{"formula": "gas-phase dissociative ionization e⁻ + MoCl(NMe2) → MoCl⁺ + NMe2 + 2 e⁻", "xc": "CCSD(T)//ωB97X-D3(BJ)", "remark": "not checked against measurements", "thermochemical threshold at 0 K [eV]": 11.30}
{"formula": "gas-phase electron-impact dissociative ionization e + HfOBr → HfBr⁺ + O + 2e", "xc": "B2GP-PLYP-D3(BJ)//ωB97X-D3(BJ)", "remark": "not checked against measurements", "thermochemical threshold at 0 K [eV]": 14.61}
{"formula": "the gas-phase ion-pair formation e⁻ + CH2tBu → tBu⁺ + CH2⁻ + e⁻", "case": "parent molecule: neopentyl radical", "xc": "B2GP-PLYP-D3(BJ)//ωB97X-D3(BJ)", "remark": "not checked against measurements", "thermochemical threshold at 0 K [eV]": 10.12}
{"formula": "Cl⁺ fragment ion production via e⁻ + MgFCl → MgF + Cl⁺ + 2e⁻ in the gas phase", "xc": "ωB97M-V//ωB97X-D3(BJ)", "remark": "not checked against measurements", "thermochemical threshold at 0 K [eV]": 17.78}